DFT results

Ru (0001), bare, reaction TiBr4 → TiBr3* + Br* at a full inhibitor layer of aniline (bound by aniline → C6H6N* + ½ H2; 1.9 per nm²), less one molecule per cell,, 1.57 nm² cell, gas at 10 Pa by transition-state theory on optB88-vdW//r2SCAN+rVV10 (remark: not checked against measurements; from a constrained structure, not a true saddle; other bonds change too; with estimated vibrations) => common logarithm of the rate coefficient for the reverse process (per second) at 400 °C 9.2